Calculated properties

Calculations on the O interstitial at the asymmetric Σ75 (3 -4 0)/(2 -11 10) GB (θ = 52.2°) in CsCl-structured NiAl (ML-potential energy ranking 128 of 141 (1 = lowest energy), solute loading 0.81 atoms per nm²) with DFT (PBEsol) (remark: not checked against measurements; counted from an added atom in the bulk, though it's lower there on a host's site; may depend on the cell's size) yield a segregation energy from an interstitial site in bulk NiAl (negative if bound) of -0.11 eV.
Calculations on electron-attachment-induced dissociation of gaseous AlCl3·THF into AlCl2·THF and a free Cl⁻ ion (thf: tetrahydrofuran) with CCSD(T)//ωB97X-D3(BJ) (remark: not checked against measurements) yield a thermochemical threshold at 0 K of 1.87 eV.